cubic Ra₂LaRuO₆ (Fm3̄m) was studied in r²SCAN shifted to the HSE06 gap, where its 589 nm absorption coefficient due to k-conserving transitions equals 0.00 per μm and its photovoltaic efficiency limit of a 0.5 μm film from direct optical transitions equals 5.7 %. Within r²SCAN shifted to the HSE06 gap, ScMgRhSn (F-43m) is found to have a 589 nm absorption coefficient due to k-conserving transitions of 69 per μm and a photovoltaic efficiency limit of a 0.5 μm film from direct optical transitions of 7.6 %. cubic InHfF₆ (Fm3̄m) was studied in r²SCAN shifted to the HSE06 gap, where its 589 nm absorption coefficient due to k-conserving transitions equals 0.00 per μm. Within r²SCAN shifted to the HSE06 gap + spin-orbit coupling, Y3Ag3Bi4 (I-43d) is found to have a 589 nm absorption coefficient due to k-conserving transitions of 65 per μm and a photovoltaic efficiency limit of a 0.5 μm film from direct optical transitions of 17.9 %. Within r²SCAN+rVV10 shifted to the HSE06 gap, cubic Cs₂NaZrBr₆ (Fm3̄m) is found to have a 589 nm absorption coefficient due to k-conserving transitions of 5.0 per μm and a photovoltaic efficiency limit of a 0.5 μm film from direct optical transitions of 10.1 %. cubic AgAlCr₄Se₈ (F4̄3m) was studied in r²SCAN shifted to the HSE06 gap, where its 589 nm absorption coefficient due to k-conserving transitions equals 17 per μm and its photovoltaic efficiency limit of a 0.5 μm film from direct optical transitions equals 23.5 %. Within r²SCAN shifted to the HSE06 gap, cubic LiGdPtSn (F4̄3m) is found to have a 589 nm absorption coefficient due to k-conserving transitions of 42 per μm and a photovoltaic efficiency limit of a 0.5 μm film from direct optical transitions of 18.4 %. Within r²SCAN shifted to the HSE06 gap, cubic MoFeGe (F4̄3m) is found to have a 589 nm absorption coefficient due to k-conserving transitions of 110 per μm and a photovoltaic efficiency limit of a 0.5 μm film from direct optical transitions of 8.8 %. Within r²SCAN+rVV10 shifted to the HSE06 gap, cubic RbAg₃ZrSe₄ (P4̄3m) is found to have a 589 nm absorption coefficient due to k-conserving transitions of 0.00 per μm and a photovoltaic efficiency limit of a 0.5 μm film from direct optical transitions of 4.3 %. Within r²SCAN shifted to the HSE06 gap, LiHfPtIn (F-43m) is found to have a 589 nm absorption coefficient due to k-conserving transitions of 0.00 per μm and a photovoltaic efficiency limit of a 0.5 μm film from direct optical transitions of 9.1 %. half-Heusler ZrPdPb (F-43m) was studied in r²SCAN shifted to the HSE06 gap, where its 589 nm absorption coefficient due to k-conserving transitions equals 47 per μm and its photovoltaic efficiency limit of a 0.5 μm film from direct optical transitions equals 7.4 %. cubic Cs₂HgMnBr₆ (Fm3̄m) was studied in r²SCAN+U+rVV10 shifted to the HSE06 gap, where its 589 nm absorption coefficient due to k-conserving transitions equals 0.97 per μm and its photovoltaic efficiency limit of a 0.5 μm film from direct optical transitions equals 8.5 %.